Calculated properties

| compound | system | method | remark | work-function modification Δϕ due to the coating [eV] |
|---|---|---|---|---|
| clean nickel (111) surface | ordered monolayer of the phosphonic acid C12H27O3P (R-PO(OH)2 → RPO3H* + ½ H2, R = dodecyl), 3.85 molecules/nm², 1 per cell | rev-vdW-DF2 | this kind of calculation missed its lab check; such changes were mostly too negative | -1.15 |
| bare Al(111) | ordered monolayer of the sulfonic acid C10H5F17O3S (R-SO3H → RSO3* + ½ H2, R = 1H,1H,2H,2H-perfluorodecyl), 2.9 molecules per nm², 1 per cell | r2SCAN+rVV10 on rev-vdW-DF2 geometries | this kind of calculation missed its lab check; such changes were mostly too negative; a thicker slab binds a little more weakly | 0.00 |